Computed values

We ran r2SCAN+rVV10 on the reaction SiH3Cl(g) → SiH3* + Cl* (dissociative adsorption; SiH3 goes to the Ge atom and Cl to the Si atom) at neighbouring atoms of two dimers in one row (bare Si and bare Ge) on otherwise H-terminated Si(001)-(2×1) (2.36 nm² slab cell) and found that its Si-Ge distance at the transition state (a bond that the reaction forms) is 2.93 Å, its Cl-Si distance at the transition state (a bond that the reaction forms) is 2.31 Å, its Si-Cl distance at the transition state (a bond that the reaction breaks) is 2.28 Å and its lower bound on the transition state's imaginary frequency is 191 cm-1.